First-principles data

## Sr$_{3}$Ga$_{2}$O$_{6}$ in I4/mmm, (001) slab
r2SCAN results
remark: on (001), O next to Sr, H to O
dissociative adsorption energy of H$_{2}$O (adjacent fragments) with the functional used in this run: -0.66 eV

## calcium scandate in Pnma, (001) slab
r2SCAN results
remark: on (001), O next to Ca and Sc, H to O
dissociative adsorption energy of H$_{2}$O (adjacent fragments) with the functional used in this run: -1.12 eV